| compound | symmetry | theory | remark | mixing enthalpy with respect to P21/m InSeO3F and P21/m TlSeO3F [meV atom⁻¹] |
|---|---|---|---|---|
| InTlSe2O6F2 | Pm, no. 6 | DFT-LDA | doubtful: the cell and its end members may not have kept one structure | 6.169 |